| crystal | symmetry | functional | result |
|---|---|---|---|
| MnCoRuSn | Pmmm | PBEsol | Poisson's ratio (Voigt–Reuss–Hill average) 0.306; speed of sound (longitudinal, polycrystalline) 5.675 km/s; S-wave velocity of the polycrystalline material 3.002 km/s; θD from elastic constants 415.6 K |
| TiAg2Ga | P6_3/mmc | HSE06 | average DOS within approximately ±0.2 eV of the Fermi level 0.436 states/eV per atom |